Computed values

Formula & Space group & System & Theory & Remark & Result \\
\hline
a-Si$_{3}$N$_{4}$ with 4.3 NH$_{2}$/nm² and 4.3 NH/nm² & - & O atom (bonded to C, and to Si of the surface) of intact adsorbed butanal, adsorbate coverage of 0.86 per nm² & r²SCAN on r²SCAN+rVV10 geometries & one small patch, and a learned potential made the glass; the surface is metastable, as it has a lower form; at best metastable, as a reacted form is lower & Q$_{Bader}$ of O (ground state) -1.33 e; O Bader charge (core-hole state, incl. hole charge) -0.77 e; number of electrons gained by the adsorbate on core-hole formation from Bader analysis, which overestimates the charge transfer 0.29 \\
Si-N cleavage reaction in silicon nitride wet etching by aqueous HF$_{2}$⁻ (model cluster Si(NH$_{2}$)F$_{2}$-N(SiH$_{3}$)$_{2}$) & - & 3 extra explicit H2O, [etchant] = 1 M, associative pathway & ωB97M-V/SMD//B3LYP-D4 & this method missed its lab check; the change with temperature is unreliable; probably overstates the barrier, as another protonated group would leave first; ωB97M-V's Si-N barriers are far below those from measured etch rates & activation free energy at 80 °C (largest rise from the reactants or any earlier minimum, on or off the pathway) 71.8 kJ/mol; per-bond log10 TST rate (rate in s⁻¹) for 1 M etchant at T = 80 °C 2.2 \\
porous carbon-doped oxide (SiCOH) with a methyl-to-silicon ratio of 2:3 (Si$_{27}$C$_{18}$O$_{45}$H$_{54}$ supercell) & - & reaction Si-O + HBr → Si-Br + H-O of one molecule with one Si-O bond, one site selected for low final-state energy, d(Si–O) = 1.63 Å, ∠Si–O–Si = 151°, attacked Si with 3 O and 1 C neighbors, leaving O with 2 Si & r²SCAN+rVV10 & this method missed its lab check on reaction energies; the glass is a bond-switching model & reaction free energy ΔG (T = 25 °C, p = 1 bar for each gas) 0.38 eV; reaction free energy ΔG (T = 400 °C, p = 1 bar for each gas) 0.92 eV; reaction free energy ΔG (T = 900 °C, p = 1 bar for each gas) 1.60 eV \\
rearranged form of bare β-Ga2O3(010), after adsorbing 15.3 HCl per nm² & - & removal of one surface atom as H2O(g), 1.37 nm² cell & HSE06//r²SCAN+rVV10 & not checked against measurements; a rebuilt layer, which a real surface needn't reach; an upper bound & removal energy at the easiest site found, with any ligands taken from the surface 0.72 eV \\
amorphous In-Ga-Zn-O (In:Ga:Zn = 3:1:1) & - & Ga atom (bonded to 4 O; 3.59 Å from the defect) at interstitial H (charge -1; as a hydroxyl; nearest metals Zn at 2.3 Å, Zn at 2.4 Å, Ga at 2.5 Å, Ga at 2.6 Å and In at 2.6 Å) & LAK on r²SCAN geometries & such values missed their lab check; a learned potential made the glass; it may ionize in a larger cell; metals trap two of the electrons, and in HSE06 such forms are almost never as stable as charge +1 & ⁷¹Ga NMR quadrupolar coupling parameter C_Q -22.9 MHz \\
HCOOH* on F-precovered Mo(110), 10.7 F nm⁻² & - & slab area 1.12 × 10⁻¹⁴ cm² per cell & rev-vdW-DF2 & the layer rearranges into a higher form than its reference, and a lower one may exist; the layer has a lower arrangement that the search missed & shortest interfacial O–Mo bond, adsorbate O to surface Mo 2.12 Å; shortest interfacial C–Mo bond, adsorbate C to surface Mo 2.33 Å; d$_{max}$(O-C) within the adsorbate 1.46 Å; C-H bond length of the adsorbed species 1.10 Å; O-H bond length of the adsorbed species 0.98 Å \\
gaseous H3PO4⁻ & - & doublet, anion of: phosphoric acid & ωB97X-D3(BJ) & the ion is at best metastable & shortest P–O bond distance 1.458 Å; r$_{max}$(P–O) 1.595 Å; bond length r(O-H) 0.978 Å \\
reaction Ir(acac)(CO)2* → Ir(CH3C(O)CHC(CH2)O)(CO)2* + H* on Si-terminated IrSi(011) (axes b < a < c) & - & acac: acetylacetonate & harmonic transition-state theory on r²SCAN+rVV10//rev-vdW-DF2 & the same calculation in rev-vdW-DF2 missed its lab check on barriers; a bond is so stretched that an adsorbate may be little more than its pieces & 300 °C reverse rate constant per site at unit coverages, log10(k/s⁻¹) 4.7 \\
reaction Ru(acac)2(CO)2* → Ru(acac)(CO)2* + acac* on Ru(0001) & - & acac: acetylacetonate & harmonic transition-state theory on optB88-vdW//rev-vdW-DF2 & the same calculation in rev-vdW-DF2 missed its lab check on barriers; DFT didn't follow the whole path & lg(k$_{fwd}$/s⁻¹) at 200 °C 6.5; lg(k$_{fwd}$/s⁻¹) at 300 °C 7.7; lg(k$_{fwd}$/s⁻¹) at 400 °C 8.6; 300 °C reverse rate constant per site at unit coverages, log10(k/s⁻¹) -4.5; log10 of the probability of reaction per surface impingement from the gas at 300 °C 0.0 \\
amorphous HfO$_{2}$ with 6.7 OH/nm² & - & reaction O-H* + ZrCl4 → O-ZrCl3* + HCl, 1.19 nm² supercell, gas pressure 10 Pa & transition-state theory on optB88-vdW//r²SCAN+rVV10 & r2SCAN+rVV10 missed its lab check on sticking probabilities; includes a surface proton's move; one patch of a glass that a learned potential made; with estimated vibrations & Arrhenius activation energy of the reaction from the adsorbed state at 250 °C 0.85 eV; log10(k/s⁻¹) from the adsorbed state at 250 °C 4.7; common logarithm of the rate coefficient for the reverse process (per second) at 250 °C 10.7 \\
charge-compensated Gd-doped tetragonal Hf$_{0.5}$Zr$_{0.5}$O$_{2}$ (P42/nmc) with Gd on 12.5% of cation sites and vacancies on 3.12% of O sites & - & unstressed, disorder represented by a single Hf$_{14}$Zr$_{14}$Gd$_{4}$O$_{62}$ quasirandom cell & r²SCAN & not checked against measurements; the tetragonal cell is distorted, and is tetragonal only on average; nearer to cubic than to tetragonal & mean high-frequency relative permittivity 4.81 \\
clean Re(0001) slab & - & etch step NF3(g) → F (on 1 Re) + NF2 (on 1 Re) (NF3 breaking its N-F bond), periodic surface cell, 1.05 nm² in area & r²SCAN+rVV10 & not checked against measurements & activation energy from the adsorbed state 0.04 eV; transition state energy with respect to the separated reactants -0.57 eV; reverse reaction barrier 2.55 eV; overall energy barrier (largest energy rise from any state to any later state) 0.04 eV \\
the reaction TiBr* → Ti* + Br* on Si-terminated TiSi(210) (axes b < c < a) & - & - & r²SCAN+rVV10//rev-vdW-DF2 & the same calculation in rev-vdW-DF2 missed its lab check & forward activation barrier from the adsorbed reactant 1.20 eV \\
hydroxylated MgO(111), with 13.1 bridging OH per nm² & - & reaction O-H* + O-Mg(C5H5)* → (O)2Mg* + CpH (later ligand exchange; following O-H* + MgCp2 → O-Mg(C5H5)* + CpH; the grafted Mg is bonded to one O and two OH of the surface), 0.91 nm² cell & rev-vdW-DF2//r²SCAN+rVV10 & r2SCAN+rVV10 missed its lab check on barriers; no saddle was found & energy barrier 2.37 eV \\
AlMe2Cl adsorbed on fluorinated wurtzite ZnO(0001), with 5.6 bridging F per nm² & - & molecular adsorption, coverage 0.92 nm⁻² & r²SCAN+rVV10 & the slab has an unscreened polarization field; at best metastable, as a reacted form is lower in r2SCAN+rVV10; a bond of the surface opens & deformation energy of the substrate 1.08 eV; E$_{def}$(adsorbate) 0.79 eV; interaction energy between the distorted adsorbate and distorted surface -4.43 eV; ΔE$_{c}$,nl on adsorption (nonlocal dispersion term) -0.36 eV \\
subsurface interstitial C under the Co/Si-terminated CoSi2(110) surface & - & 1.2 C atoms/nm², most stable site up to 2.15 Å deep & rev-vdW-DF2 & - & height h of C above the top atoms of the bare surface -0.39 Å; minimum C–Si interatomic distance 1.83 Å; minimum C–Co interatomic distance 1.84 Å; C Bader charge -1.55 e \\
gaseous TaCl5(SMe2)⁻ & - & doublet, anion of: pentachloro(dimethyl sulfide)tantalum & ωB97X-D3(BJ) & - & minimum center–ligand bond length r(Ta–Cl) 2.360 Å; longest Ta–Cl distance from the central atom to a ligand 2.426 Å; internuclear separation R(Ta–S) 2.628 Å; smallest angle subtended at tantalum by two bonded chlorine atoms 90 degrees; largest Cl–Ta–Cl bond angle 176 degrees; smallest Cl–Ta–S valence angle 82 degrees \\
gaseous LaCl3(C2H4) & - & name: trichloro(ethylene)lanthanum & ωB97X-D3(BJ) & - & r(La-Cl) (center to ligand) 2.610 Å; r(La-C) (center to ligand) 3.000 Å; smallest C2H4-La-Cl angle 90 degrees; largest C2H4-La-Cl angle 95 degrees; smallest angle subtended at lanthanum by two bonded chlorine atoms 119 degrees; largest Cl–La–Cl bond angle 120 degrees \\
HfZrO$_{4}$ & Pc, #7 & O-Si pair (O$_\text{i}$–Si$_\text{Hf}$), polar orthorhombic phase, Hf and Zr in alternate (001) planes, charge 0, C1 symmetry, local vibrational mode: the only one, mainly a stretch of O-O & RPBE at r²SCAN's lattice & its lab check passed, but had no case like this; the structure may be metastable in r2SCAN & mode frequency (harmonic) 974 cm^-1 \\
amorphous Ga-Zn oxide (Ga:Zn = 1:2) & - & Ga atom (bonded to 4 O at 1.81 to 1.99 Å), defect-free, quenched sample 2 & r²SCAN & such values missed their lab check; a learned potential made the glass & ⁷¹Ga NMR quadrupolar coupling parameter C_Q 27.8 MHz; quadrupolar asymmetry parameter η$_{Q}$ 0.47 \\
diffusion of Al along the coincidence interface between Cu(111) and N-terminated TiN(111) & - & near-coincidence 4:3 cell, rotated through 30°, TiN layer under -2.4% and -2.4% in-plane strain & RPBE & the same calculation in r2SCAN missed its lab check; an idealized interface & Q along [-101] (formation + migration) 0.76 eV; Q along [1-21] (formation + migration) 0.76 eV; activation energy in the easiest direction minus the bulk value -0.87 eV; activation enthalpy of s·δ·D$_{gb}$ relative to volume diffusion, lowest-energy direction -1.37 eV \\
the bcc Mo(110) / about 4 Å of melt-quenched Mo2O5 / bcc Mo(110) junction & - & the lowest in energy of 3 small samples, listed from the bottom up, close-packed rows parallel & PBEsol + Landauer transport & the same calculation in r2SCAN missed its lab check on sharp joins of pure metals; a learned potential made the glass; the film has reacted with the leads & Sharvin-corrected specific resistance 2.82 fΩ m²; electron reflection coefficient R (mean) 77.2 %; Landauer G/A 0.2733 ×10¹⁵ S/m² \\
amorphous Al2O3 with 7.2 OH per nm² & - & reaction O-H* + MoO2Cl2 → O-MoO2Cl* + HCl at a full inhibitor layer of CF3COOH (bound by CF3COOH + OH* → C2O2F3* + H2O; 3.6 per nm²), 1.11 nm² cell & r²SCAN+rVV10 & an unconfirmed saddle; one patch of a glass that a learned potential made; the slab has a lower form & net Bader charge of the reacting H atom at the TS 0.45 e; net Bader charge of the reacting Mo atom at the TS 2.58 e; net Bader charge of the reacting Cl atom at the TS -0.45 e \\
sphalerite-type Al$_{0.67}$Sc$_{0.33}$N with 6.25% Ca occupancy of the cation sites and a compensating vacancy fraction of 2.08% on the N sites & - & unstressed, disorder represented by a single Al$_{29}$Sc$_{16}$Ca$_{3}$N$_{47}$ quasirandom cell & r²SCAN+rVV10 & not checked against measurements & unit-cell parameter a 4.587 Å \\
W(110) (clean surface) & - & bis(ethylcyclopentadienyl)ruthenium adsorbed on a full inhibitor layer of butanethiol (bound by BuSH → C4H9* + S* + ½ H2; 2.7 per nm²), less one molecule per cell,, 1.48 nm² of surface per supercell & rev-vdW-DF2//r²SCAN+rVV10 & not checked against measurements & E$_{ads}$ of the molecule (negative = bound) -1.42 eV \\
monoclinic HfO2(010) between TiN(001) electrodes with 7.5 more O per nm² & - & O atom (bonded to 1 Ti at 1.95 Å and 2 Hf at 2.13 to 2.17 Å; 1.6 Å from the defect's centre; 1.9 Å into the monoclinic HfO2(010) from the electrode's outer plane) at an O vacancy (2.1 Å into the monoclinic HfO2(010) from the electrode's outer plane) in a stack & LAK ΔSCF on r²SCAN geometries & atoms' shifts narrowly missed their lab check; one small model of the interface; includes a wider rearrangement of the stack & O 1s BE shift vs. the same atom without the defect 0.43 eV \\
otherwise clean Si(001)-2×1, calculated in a cell of four dimers & - & reaction H* + H* → H2(g) (recombinative desorption) at the two atoms of one dimer (Si-H and Si-H), slab model with a 1.18 nm² lateral cell & HSE06-D3(BJ)//r²SCAN+rVV10 & not checked against measurements & overall reaction energy, products separated 2.05 eV; energy change of reaction up to the adsorbed products 1.95 eV; energy required to desorb the gaseous product 0.10 eV \\
a-InGaZnO$_{4}$ obtained at a quenching rate of 270 K ps⁻¹ & - & Zn atom (bonded to 3 O and 1 H; to 4 O without the defect; 1.83 Å from the defect) at an O vacancy holding two H (charge 0; as two H on metals; the missing O was bonded to 1 In, 1 Ga and 2 Zn; nearest metals Ga at 1.9 Å, Zn at 2.1 Å, Zn at 3.1 Å, In at 3.3 Å and In at 3.4 Å) & r²SCAN & such values missed their lab check; a learned potential made the glass; includes a lasting rearrangement of the glass & nuclear quadrupole coupling constant C_Q of ⁶⁷Zn -22.1 MHz; quadrupolar asymmetry parameter η$_{Q}$ 0.89 \\
2×1-reconstructed clean Si(001) & - & reaction N (adatom) + Si (top layer) → N (top layer) + Si (adatom) (incorporation of an adatom), slab model with a 2.36 nm² lateral cell & RPBE//r²SCAN+rVV10 & not checked against measurements & incorporation energy (negative if favorable) -0.38 eV \\
gaseous FSO3H & - & name: fluorosulfonic acid & ωB97X-D3(BJ) & - & zero point energy (ZPE) 0.762 eV; lowest harmonic vibrational frequency 303 cm^-1; highest normal-mode frequency (harmonic) 3802 cm^-1 \\
gas-phase dissociation CH2=CF⁺ → C2HF⁺ + H & - & parent molecule: 1-fluorovinyl radical & ωB97M-V//ωB97X-D3(BJ) & not checked against measurements & reaction energy for dissociation at 0 K 4.51 eV \\
surface reaction SiI$_{3}$* → SiI$_{2}$* + I* on the Ni-terminated δ-Ni$_{2}$Si(100) surface (axes b < a < c) & - & - & harmonic transition-state theory on rev-vdW-DF2 & this method missed its lab check on barriers; no saddle was found on the path & lg(k$_{fwd}$/s⁻¹) at 200 °C 13.0; lg(k$_{fwd}$/s⁻¹) at 300 °C 13.1; lg(k$_{fwd}$/s⁻¹) at 400 °C 13.1 \\